r²SCAN+rVV10 predicts that SrCdSn (P63mc) has a ΔH_f of -0.6 eV per atom.
DFT (r2SCAN) predicts that Fe6PdCuAl8 (P4/mmm) has a ΔH_f of -0.3 eV per atom.
DFT (r2SCAN) gives Nb5N2 (P-1) a ΔH_f of -0.9 eV per atom.
r²SCAN+U gives NiIrO3 (P-1) a ΔH_f of -1.0 eV per atom.
DFT (r2SCAN) predicts that Ta2Ir5Si (Cmc2_1) has a ΔH_f of -0.6 eV per atom.
DFT (r2SCAN) predicts that Cu2AuGe (Cmmm) has a ΔH_f of 0.0 eV per atom.
vdW-DF3-opt2 predicts that Ge2SbTe2 (R3m) has a ΔH_f of -0.1 eV per atom.
DFT (r2SCAN) predicts that W19MoSi4 (Pmmm) has a ΔH_f of 0.0 eV per atom.
DFT (r2SCAN) predicts that Cu2HfO3 (P-62m) has a ΔH_f of -2.0 eV per atom.
r²SCAN+rVV10 gives ZrAsF (Pnma) a ΔH_f of -2.2 eV per atom.
r²SCAN+rVV10 gives Cu5TeS4 (P-3m1) a ΔH_f of -0.2 eV per atom.
r²SCAN+rVV10 predicts that Ag4MnO3S (Pm) has a ΔH_f of -0.7 eV per atom.
DFT (r2SCAN) predicts that LuCr2Zn4 (I4/mmm) has a ΔH_f of -0.2 eV per atom.
DFT (r2SCAN) predicts that SrAgAuGe (I4/mmm) has a ΔH_f of -0.4 eV per atom.
DFT (r2SCAN) gives IrCu2Ag (P4/mmm) a ΔH_f of 0.2 eV per atom.
r²SCAN+U predicts that Y2MgSiO6 (Cmc2_1) has a ΔH_f of -3.5 eV per atom.
DFT (r2SCAN) predicts that TiCr2Ir3 (I41/amd) has a ΔH_f of -0.4 eV per atom.
r²SCAN+U gives Na3BaCrW2ReO12 (P2/c) a ΔH_f of -2.3 eV per atom.
DFT (r2SCAN) gives InAl2MoO6 (P-3m1) a ΔH_f of -2.5 eV per atom.
DFT (r2SCAN) predicts that BaCdOS (I-4m2) has a ΔH_f of -1.8 eV per atom.
DFT (r2SCAN) predicts that K2Cu4Fe2S5 (Cmmm) has a ΔH_f of -0.6 eV per atom.
r²SCAN+rVV10 predicts that HfSbPS6 (P-1) has a ΔH_f of -0.8 eV per atom.
DFT (r2SCAN) predicts that Sc2WN4 (Pbam) has a ΔH_f of -1.3 eV per atom.
DFT (r2SCAN) predicts that WFe3Co8Ga4 (P4/mmm) has a ΔH_f of -0.2 eV per atom.